Calculated properties

1. Ge₂TeSe, free-standing 2D crystal: PBE alloy formation energy referenced to the corresponding GeSe and GeTe sheets 8.687 meV/atom